Simulation summary

Crystal & Space group & Functional & Total-energy difference E − E_P21 [meV atom⁻¹] \\
\hline
HfZrO4 & I41/a & DFT-PBEsol & 34.37 \\